DFT results

Compound  Symmetry  System  Functional  Cubic anharmonic force as a percentage of the harmonic force at classical thermal displacements  Four-phonon percentage of the total scattering rate of heat-carrying phonons  Coherence contribution to lattice thermal conductivity in percent
FeAlO(PO<sub>4</sub>)  P2<sub>1</sub>/c  temp. 600 K  r²SCAN+U  19  19  20
ZnNiAl<sub>4</sub>O<sub>8</sub>  R3m  temp. 600 K  r²SCAN+U  20  7  34
HgGa4As4S  R3m  at 300 K  DFT (r2SCAN)  17  17  2
mackinawite (FeS)  -  temp. 300 K  r²SCAN+rVV10  21  39  1
AgCoS2  P63/mmc  at 300 K  DFT (r2SCAN)  15  18  0.00
BaPr<sub>2</sub>In<sub>2</sub>O<sub>7</sub>  P4<sub>2</sub>/mnm  temp. 300 K  DFT (r2SCAN)  16  6  22
gaspéite (NiCO<sub>3</sub>)  -  temp. 600 K  r²SCAN+U  17  13  6
ZnInGaTeSe<sub>3</sub>  P1  temp. 600 K  r²SCAN+rVV10  27  16  4
IrPTe  Pbca  at 300 K  DFT (r2SCAN)  10  5  0.00
Sr4CrTaO8  Cmmm  at 600 K  r²SCAN+U  19  22  26
Ca<sub>2</sub>PdNbO<sub>6</sub>  P2<sub>1</sub>/m  temp. 300 K  DFT (r2SCAN)  16  9  12
NaZnHP2O7  P-1  at 300 K  DFT (r2SCAN)  14  17  29
BaCaPb  Pnma  temp. 300 K  DFT (r2SCAN)  20  25  4
Cs<sub>2</sub>K<sub>2</sub>TeO<sub>5</sub>  P4<sub>2</sub>/mnm  temp. 300 K  DFT (r2SCAN)  18  12  32
Bi<sub>2</sub>MgO<sub>6</sub>  P4<sub>2</sub>/mnm  temp. 300 K  DFT (r2SCAN)  16  5  2
orthorhombic Tb<sub>2</sub>TiO<sub>5</sub>  -  temp. 300 K  DFT (r2SCAN)  14  3  7
MgGa<sub>2</sub>Te<sub>4</sub>  P-42m  temp. 600 K  r²SCAN+rVV10  28  19  3
Cu<sub>2</sub>Ge<sub>2</sub>AsP<sub>3</sub>  C2  temp. 600 K  DFT (r2SCAN)  29  17  2
Y<sub>2</sub>WO<sub>6</sub>  P4<sub>2</sub>/mnm  temp. 600 K  DFT (r2SCAN)  21  13  19
HfB2O5  P21/c  at 300 K  DFT (r2SCAN)  10  2  4
HfSnS<sub>3</sub>  Pnma  temp. 600 K  r²SCAN+rVV10  25  22  18
monoclinic As<sub>2</sub>Se<sub>3</sub>  P2<sub>1</sub>/c  temp. 600 K  r²SCAN+rVV10  24  16  13
Ca2NbWN5  Cmc21  at 600 K  DFT (r2SCAN)  21  8  22
SrAl<sub>2</sub>Se<sub>2</sub>S<sub>2</sub>  Cccm  temp. 600 K  r²SCAN+rVV10  24  13  12